Calculated properties

[r2SCAN] YbNi2Ge2 [I4/mmm, #139], (101) surface plane, terminated by a half layer of Yb over Ni: surface energy γ = 1.5 J/m²
[r2SCAN] rhombohedral AgBiSe2 [R-3m], (10-11) surface, ending in half a plane of Ag over Se: surface energy γ = 0.4 J/m²
[r2SCAN] TlMo6S8 [R-3, #148], (10-11) surface plane, terminated by a half layer of Tl over S: surface energy γ = 0.3 J/m²
[r2SCAN] ZrTiO4 [P2/c], (10-1) surface, ending in O over ZrTiO2: surface energy γ = 1.5 J/m²
[r2SCAN] BaCuScS3 [Cmcm, #63], (130) surface plane, terminated by Cu over Ba: surface energy γ = 0.5 J/m²
[r2SCAN] tetragonal CaTiO3 [I4/mcm], (100) surface, ending in O over CaTiO: surface energy γ = 1.1 J/m²
[r2SCAN] wurtzite-stannite Cu2MnGeS4, (120) surface plane, terminated by CuS over MnS and S: surface energy γ = 0.3 J/m²
[r2SCAN+U] BiCo2BP2O10 [P2_1/m, #11], (100) surface plane, terminated by B (out of BO2) over 2 O, 2 O (out of BO2) and O: surface energy γ = 0.5 J/m²
[r2SCAN] Sc5SiS5 [C2/m, #12], (001) surface plane, terminated by a half layer of S over ScS: surface energy γ = 0.9 J/m²
[r2SCAN] Sc2Mn3Ru [C2/m, #12], (20-1) surface plane, terminated by a half layer of Mn over Sc: surface energy γ = 2.0 J/m²
[r2SCAN] TaFeGe [Pnma, #62], (001) surface plane, terminated by Fe over Ge: surface energy γ = 2.2 J/m²
[r2SCAN] Mg2Ir2Ge [Immm, #71], (011) surface plane, terminated by a half layer of Ge over Ir: surface energy γ = 1.6 J/m²
[r2SCAN] Hf4CuP [P4/mcc, #124], (101) surface plane, terminated by 2 Hf over CuP: surface energy γ = 2.0 J/m²
[r2SCAN] Sr2VO4Cl [Pbcm, #57], (011) surface plane, terminated by O over Cl: surface energy γ = 0.6 J/m²
[r2SCAN] LaAsO3 [P2_1/m, #11], (11-1) surface plane, terminated by O over AsO: surface energy γ = 0.5 J/m²
[r2SCAN] holmium oxyfluoride [R-3m, #166], (01-12) surface plane, terminated by OF over Ho: surface energy γ = 0.9 J/m²